With DFT-r2SCAN, we obtain for delafossite CuNbN<sub>2</sub> a formation energy of -0.58 eV atom⁻¹.